HSE predicts that trigonal sodium lithium zinc sulfide (NaLiZnS<sub>2</sub>) [P3m1, no. 156] has a formation energy from the elements of -1.2 eV atom⁻¹.
GGA-PBEsol predicts that tetragonal NbNi<sub>6</sub>Ga intermetallic [P4/mmm, no. 123] has a formation energy from the elements of -0.4 eV atom⁻¹.
LDA predicts that tetragonal ScTaGa intermetallic [P4/nmm, no. 129] has a formation energy from the elements of -0.4 eV atom⁻¹.
r²SCAN predicts that TiIrCu [I4mm] has a formation energy from the elements of -0.5 eV atom⁻¹.
optPBE-vdW gives monoclinic Cl4 La1 Se4 Th1 [C2, no. 5] a formation energy from the elements of -1.7 eV atom⁻¹.
r²SCAN gives tetragonal lithium oxide [P4<sub>2</sub>/mnm, no. 136] a formation energy from the elements of -2.0 eV atom⁻¹. In the lab, Li2O (Fm-3m) shows a formation enthalpy of -599 kJ/mol (298 K).
PBEsol+D3 predicts that hexagonal Ba1 Cd1 O1 Te1 [P6<sub>3</sub>mc, no. 186] (remark: doubtful: it includes the strain energy of another functional's geometry) has a formation energy from the elements of -1.5 eV atom⁻¹.
MACE-MPA-0 (machine-learned potential) gives Zr2CoNi [P21/m] a formation energy from the elements of -0.4 eV atom⁻¹.
rev-vdW-DF2 gives monoclinic C4 Ca1 Cd1 N4 S4 [C2, no. 5] (remark: doubtful: it includes the strain energy of another functional's geometry) a formation energy from the elements of -0.2 eV atom⁻¹.
SevenNet-l3i5+D3(BJ) (machine-learned potential) gives monoclinic rubidium lithium cadmium oxide (RbLiCd<sub>3</sub>O<sub>4</sub>) [Cm, no. 8] a formation energy from the elements of -1.3 eV atom⁻¹.
GGA-PBEsol gives CaLa2Cd3 [P4/mmm] a formation energy from the elements of -0.3 eV atom⁻¹.
PET-OMat-S+D3(BJ) (machine-learned potential) gives rhombohedral hafnium zirconium chloride (Hf<sub>3</sub>ZrCl<sub>8</sub>) [R3m, no. 160] a formation energy from the elements of -1.9 eV atom⁻¹.